When ScAlN2 (P-4m2) (at 1.5 GPa) is calculated with B3LYP, the calculated smallest direct gap is 4.722 eV.
We ran RS-DDH on Sr2AuAs (Fm-3m) and found that its calculated smallest direct gap is 0.960 eV.